Calculated properties

Co4Be5Ge (R-3m), (10-110) surface, slab: large / DFT-r2SCAN / adsorption energy of Cl by r2SCAN -1.77 eV / adsorption energy of OH by r2SCAN -1.47 eV / adsorption energy of Cl less that of OH by r2SCAN -0.30 eV
CuHgBeGaTe4 (I-4) / r2SCAN+rVV10 / density 6.46 g/cm³ / energy above competing phases 32 meV/atom / cohesive energy 3.01 eV/atom
In2Se5 (C2) / rev-vdW-DF2 / density 5.22 g/cm³ / energy above competing phases 32 meV/atom
PbInI3 (R-3) / HSE06+D3 / theoretical least direct gap 2.68 eV / theoretical band gap with spin-orbit coupling 1.97 eV / density 5.43 g/cm³ / energy above competing phases 71 meV/atom
Os2IrP6 (Pnnm) / DFT-r2SCAN / energy of formation -0.61 eV per atom
GaMoO4 (C2/m) / DFT-r2SCAN / shear modulus 43 GPa / Young's modulus 116 GPa
NbSe (P-43m) / DFT-r2SCAN / net moment 0.00 μB per atom
cubic LiScPt2 (Fm-3m) / DFT-r2SCAN / net moment 0.00 μB per atom
cubic Ti7Pt8AlSi8 (F-43m) / DFT-r2SCAN / volume 16.8 Å³ per atom
tetragonal Ra2InSb2F (P42/mcm) / DFT-r2SCAN / shear modulus 18 GPa / Young's modulus 45 GPa
Rb2Re3N6H (P63/mcm) / r2SCAN+rVV10 / net moment 0.00 μB per atom
SnSi15 (F-43m) / DFT-r2SCAN / net moment 0.00 μB per atom
(H3O)NH4Ge2I6 (R3) / DFT-HSE06 / theoretical least direct gap 1.77 eV
hexagonal Ca2IrSi3 (10-11) surface (P6/mmm) / DFT-r2SCAN / work function 3.07 eV
rhombohedral Pt3Au2 (R-3m) / DFT-r2SCAN / shear modulus 43 GPa / Young's modulus 121 GPa
monoclinic Cs2CaSnBr6 (P21/c), H interstitial (H_i) / r2SCAN+rVV10, against HSE06's band edges / defect's donor level, below the conduction-band bottom 1.57 eV / defect's acceptor level, above the valence-band top 0.52 eV / defect's deepest level, from the nearer band edge 0.52 eV
tetragonal NiAlIO6 (P42nm), neutral vacant Al site (VAl) / DFT-r2SCAN / change of the net moment by a vacancy 1.95 μB
orthorhombic Ni3In2Sn (Pmma) / DFT-r2SCAN / shear modulus 57 GPa / Young's modulus 148 GPa
tetragonal MgCd2BeTe4 (I-4) / r2SCAN+rVV10 / shear modulus 18 GPa / Young's modulus 47 GPa
rhombohedral Pt4Ag3In (R-3m) / DFT-r2SCAN / net moment 0.00 μB per atom
orthorhombic Re3CoB3 (130) surface (Cmcm), non-spin-polarized / DFT-r2SCAN / surface energy 1.91 J/m²
LiLu3Cu2S6 (P31m) / DFT-r2SCAN / theoretical band gap 1.91 eV
tetragonal Ti2V5W2HgCd4 (P4/mmm), non-spin-polarized / DFT-r2SCAN / volume 17.1 Å³ per atom
tetragonal PbS2 (I4/mcm) / r2SCAN+rVV10 / mean surface energy of the equilibrium shape 0.45 J/m² / share of the equilibrium shape on its main form of face 66 % / flatness of the equilibrium shape 1.21 / elongation of the equilibrium shape 1 / sphericity of the equilibrium shape 0.93 / formation energy of a 5 nm particle -0.336 eV per atom